First-principles data

LAK with a full core hole on r2SCAN geometries run on amorphous In-Ga-Zn oxide (In:Ga:Zn = 10:1:1), O atom (neighbours In at 2.07 Å (which has 6 O), In at 2.12 Å (6 O), In at 2.21 Å (6 O), Zn at 2.30 Å (5 O)), defect-free, quenched sample 3, 1 eV broadening, energy scale calibrated to ZnO's measured peak (remark: such values missed their lab check; a learned potential made the glass) finished: leading-edge position of the O K-edge XAS at σ_abs = 0.25 Mb = 531.23 eV, E_centroid (O K-edge XAS, 528–548 eV) = 538.28 eV, O K-edge NEXAFS peak position (1st of 2) = 532.8 eV, O K-edge XAS peak position (peak 2 of 2) = 539.9 eV
ωB97M-V//ωB97X-D3(BJ) run on gaseous IrO, name: iridium monoxide (remark: not checked against measurements; includes a large, rough spin-orbit shift; a ground state's spin is unsure) finished: EA_v = 1.89 eV, adiabatic electron affinity E_ea = 1.89 eV
harmonic transition-state theory on r2SCAN+rVV10//rev-vdW-DF2 run on the reaction Al(CH3)I2* → AlI2* + CH3* on Al-terminated Al3Ti(110) (remark: the same calculation in rev-vdW-DF2 missed its lab check on barriers) finished: 200 °C forward rate constant, log10(k/s⁻¹) = 9.0, 300 °C forward rate constant, log10(k/s⁻¹) = 9.5, 400 °C forward rate constant, log10(k/s⁻¹) = 9.9, 300 °C reverse rate constant per site at unit coverages, log10(k/s⁻¹) = 11.5, reactive sticking coefficient at 300 °C (log10) = 0.0
CCSD(T)//PBE0-D3(BJ) run on the gas-phase reaction MoBr → Mo + Br finished: ΔH_diss(298 K) of the bond = 309.8 kJ mol⁻¹
DFT-LDA run on anatase TiO2 with 1 W for Ti and 2 N for O in 8 formula units, lowest arrangement found, stress-free (remark: the same calculation in r2SCAN+rVV10 missed its lab check; these methods wrongly put other TiO2 phases below rutile) finished: relative energy (rutile = 0) = -44.9 meV per formula unit
HSE06 hybrid DFT run on alpha-Al₂O₃ in R-3c, complex formed by an oxygen-site vacancy and a nitrogen-on-oxygen substitution, lowest-energy structure taken separately for each charge (remark: not checked against measurements) finished: lowest principal value of the elastic dipole tensor for q = -1, E_F = E_VBM (positive = expansive) = -2.9 eV, intermediate principal value of the force dipole tensor (elastic dipole, positive for dilation of the crystal) in the -1 charge state, E_F at the valence band top = 3.3 eV, P_1 in the -1 charge state for E_F = E_v (elastic dipole principal values ordered P_1 ≥ P_2 ≥ P_3, positive for dilatation of the crystal) = 8.5 eV
HSE06 + a hydrogenic model with r2SCAN's band mass run on GeSi₃ in P-4m2, antimony-on-silicon substitution, chemically ordered alloy, 2g lattice site, coordination shell of 2 Si and 2 Ge with mean radius 2.38 Å (remark: this method missed its lab check) finished: (+1/0) defect level above the top of the valence band = 0.90 eV, (+1/0) defect level below the bottom of the conduction band = 0.03 eV
HSE06 ΔSCF on r2SCAN geometries run on amorphous InGaZnO_x (In/Ga/Zn molar ratio 1/3/2), defect-free, melt-quenched sample 3 (remark: such values missed their lab check; a learned potential made the glass) finished: change in the average core-level separation E_b(O 1s) − E_b(In 3d) compared with the In₂O₃ crystal = 0.04 eV, Δ(ΔBE) vs. crystalline β-Ga₂O₃ (mean O 1s BE minus mean Ga 2p BE) = -0.28 eV, change in the average core-level separation E_b(O 1s) − E_b(Zn 2p) compared with the ZnO crystal = -0.31 eV
B2GP-PLYP-D3(BJ)//ωB97X-D3(BJ) run on reaction Ta(OH)(g) + e⁻ → Ta⁺(g) + OH(g) + 2e⁻ (remark: not checked against measurements; spin-contaminated; an atom's spin-orbit lowering may be too small) finished: minimum energy thermochemically required for the reaction at 0 K = 12.30 eV
HSE06-D3(BJ)//r2SCAN+rVV10 run on H-terminated GaN(0001) apart from the reaction site, reaction CH3* + H* → CH4(g) (recombinative desorption) at two neighbouring top atoms (Sc-CH3 and Ga-H), H coverage of 3/4 monolayer, surface supercell of 1.05 nm² (remark: r2SCAN+rVV10 missed its lab check on barriers) finished: activation energy = 1.49 eV
r2SCAN meta-GGA run on near-interface oxygen vacancy in a-HfO₂/a-InGaZn₄O₇, 6.6 Å into the amorphous InGaZn4O7 from interface 2, total charge +1, reaction: H in the O vacancy → the vacancy + H on a nearby anion (remark: one path at one site in one model; an end point may not be fully relaxed; the path dips below its start; the products have a lower arrangement; only H's modes are counted; not checked against measurements) finished: ΔZPE of the forward barrier for H = -0.057 eV, ΔE_ZPE‡ (forward, D) = -0.040 eV, ZPE(transition state) − ZPE(final state) for hydrogen = -0.187 eV, zero-point contribution to the barrier of the back reaction with deuterium = -0.133 eV, ZPE correction to ΔE_rxn with ordinary hydrogen (protium) = 0.131 eV, zero-point energy correction to the reaction energy, with deuterium = 0.092 eV
HSE06 hybrid DFT run on Si, complex formed by a lattice vacancy and a substitutional indium impurity, net spin moment: 1 μB for charge 0, 2 μB for charge -1 (remark: it has rearranged away from the named sites; the spin is unsure; such values missed their lab check) finished: E(q = 0, R_eq of q = -1) − E(q = 0, R_eq of q = 0) = 0.03 eV, Huang–Rhys factor for lattice relaxation after the charge-state change -1 → 0, evaluated in charge state 0 = 1.3, accepting-mode phonon energy ħΩ for charge state 0, along the 0/-1 configuration coordinate = 24 meV, E(q = -1, R_eq of q = 0) − E(q = -1, R_eq of q = -1) = 0.04 eV, Huang–Rhys factor for lattice relaxation after the charge-state change 0 → -1, evaluated in charge state -1 = 1.4, accepting-mode phonon energy ħΩ for charge state -1, along the 0/-1 configuration coordinate = 25 meV
r2SCAN+rVV10 run on polar o-phase (Pca21) HfO₂ (100) film with 2 layers of metal ions and vacuum on both sides, polar along c, each face carrying 2 H₂O per 25 Å² surface cell (remark: not checked against measurements) finished: mean metal–ligand bond distance ⟨d⟩ in metal layer 1 numbered from the surface and averaged over the two faces = 2.125 Å
optB86b-vdW run on antiparallel bilayer of HfSe2 on GaSe midway between AbbA BaC and AbbA CbA stacking, site order bottom to top, uppercase = anion, coherently strained layers (remark: not checked against measurements; sensitive to the choice of valence shells) finished: energy with respect to the AbbA BaC stacking configuration = 6.10 meV per unit cell, distance from the top atomic plane of the lower layer to the bottom atomic plane of the upper layer = 3.249 Å
RPBE//r2SCAN+rVV10 run on α-quartz SiO₂(0001) with a silanol number of 9.7 OH/nm² (all geminal), etch step (*O)2SiF(OH) + HF(g) + NH3(g) → (*O)2SiF2 + H2O(g) + NH3(g) (HF replacing OH, with NH3 as the proton's relay), simulation box with 1.44 nm² in-plane area (remark: r2SCAN+rVV10 missed its lab check on barriers; a higher saddle may lie on the way; the saddle covers only a later part of the step; the saddle may be that of another motion) finished: energy of the transition state with respect to the infinitely separated reactants = -0.05 eV
PBE0-D3(BJ)//ωB97X-D3(BJ) run on dissociative electron ionisation of an isolated BH(OH)₂ molecule into BH(OH)⁺, neutral OH and 2 outgoing electrons (remark: not checked against measurements) finished: minimum energy thermochemically required for the reaction at 0 K = 13.29 eV